HISS run on Y2AgAuS4 (Pm) (remark: doubtful: the cell and its end members may not have kept one structure) finished: E_mix (ref. YAgS2 and YAuS2, both P2/m) = 3.188 meV atom⁻¹